Computed values

- CdHg2STe2 (space group No. 156): LDA formation energy from the elements -0.24 eV atom⁻¹
- NbMoSSe3 (space group No. 156): r2SCAN+rVV10 (remark: doubtful: it includes the strain energy of another functional's geometry) formation energy from the elements -0.90 eV atom⁻¹